compound & space group & functional & result \\
\hline
tetragonal Sr2Pb2GdCu3O8 & P4/mmm & r2SCAN+U & nearest neighbours (Cu–O) 1.86 Å; nearest neighbours (Pb–O) 2.15 Å; nearest neighbours (Gd–O) 2.42 Å; nearest neighbours (Sr–O) 2.57 Å \\
Cs2CoSiO4 & Cmc21 & r2SCAN+U & elastic constant (C11) 104 GPa; elastic constant (C12) 27.0 GPa; elastic constant (C13) 21.7 GPa; elastic constant (C22) 45.4 GPa; elastic constant (C23) 27.5 GPa; elastic constant (C33) 69.0 GPa \\
orthorhombic ScPd2Ge & Cmcm & r²SCAN & mean Bader charge (Sc) 1.65 e; mean Bader charge (Pd) -0.80 e; mean Bader charge (Ge) -0.06 e \\
Ba2LaTe3 & P-3m1 & r2SCAN+rVV10 & permittivity at 633 nm (ε1) 3.4; permittivity at 633 nm (ε2) 0.45 \\